| formula | symmetry | method | remark | ionic contribution to the clamped EO tensor element r11 [pm/V] | ionic contribution to the clamped EO tensor element r41 [pm/V] |
|---|---|---|---|---|---|
| C₇H₃N₂NaO₆ | P3₁21 | r2SCAN and r2SCAN+rVV10 | signs depend on the cell's orientation | -0.08 | -0.28 |